{"compound": "monoclinic Ca5 Pt2", "space_group": "C2/c", "method": "PBEsol", "average volume per atom [Å³/atom]": 28.0}
{"compound": "orthorhombic Ga1 La2 Te1", "space_group": "Cmcm", "system": "(0 0 1) slab, d_slab = 8.7 Å", "method": "HSE06", "work function φ [eV]": 2.86}
{"compound": "tetragonal Ni2 Pd1 Si2", "space_group": "P4/mbm", "method": "mBEEF", "formation energy [eV/atom]": -0.54}
{"compound": "trigonal Ag1 Au2 Sr1 Zn2", "space_group": "P-3m1", "system": "(10-10) slab, d_slab = 11.6 Å", "method": "HSE06", "calculated band gap Eg [eV]": 0.00}
{"compound": "GaAl2As3", "space_group": "Pmn21", "system": "(010) surface, 12.1 Å film", "method": "mTASK", "CBM depth below vacuum [eV]": 3.51}
{"compound": "A15 V3Co", "system": "Hf(V) center, 1-in-24 replacement", "method": "HSE06", "D(E) averaged from about 0.4 eV below to about 0.4 eV above EF [states/eV per atom]": 0.489}
{"compound": "BaPbHgO2Br2", "space_group": "Cm", "system": "(010) surface, 8.2 Å film", "method": "HSE06", "CBM depth below vacuum [eV]": 1.99}
{"compound": "orthorhombic As1 Mg1 P1 Si1", "space_group": "I2_12_12_1", "method": "PBEsol", "average volume per atom [Å³/atom]": 22.0}
{"compound": "monoclinic Al1 In1 N3 Sc1", "space_group": "C2/c", "system": "(0 1 0) slab, d_slab = 4.7 Å", "method": "r2SCAN", "E_surf [J/m2]": 2.43}
{"compound": "Ga6AlP4As3", "space_group": "Imm2", "system": "Si substituting for P (site 2 of 4), 1 in 8", "method": "HSE06", "ΔE_sub [eV]": 2.07}
{"compound": "Ca2Pd3Sb2", "space_group": "C2/m", "system": "neutral Sb-on-Ca antisite, 28-atom cell", "method": "r2SCAN", "average outward breathing displacement of the defect's nearest neighbours [Å]": 0.031, "maximum host-atom displacement Δr_max [Å]": 0.322}
{"compound": "monoclinic Au3 Cu1 Pd2", "space_group": "C2/m", "system": "Va(Pd)^0 center (site 3 of 3), 36-atom simulation cell", "method": "r2SCAN", "D(E) averaged from about 0.4 eV below to about 0.4 eV above EF [states/eV per atom]": 0.395}